Calculated properties

1. KGaAl₂I₈ (P3̄): r2SCAN+rVV10 n(K 3p) per atom summed over filled states 6.0, occupied K 3p band centre relative to the VBM -14.10 eV, n(Ga 4s) per atom summed over filled states 1.9, occupied Ga 4s band centre relative to the VBM -3.28 eV, n(Ga 4p) per atom summed over filled states 1.1, n(Al 3p) per atom summed over filled states 1.8
2. LiLa₂Fe₂Po₂O₁₂ (P3): r2SCAN+U conduction-band effective mass 1.70 m_e
3. La₄AuGa (P2₁/m): r2SCAN average La Bader charge 0.85 e, average Au Bader charge -1.73 e, average Ga Bader charge -1.68 e
4. SrZrSi2O7 (C2): r2SCAN elastic stiffness constant C46 24.0 GPa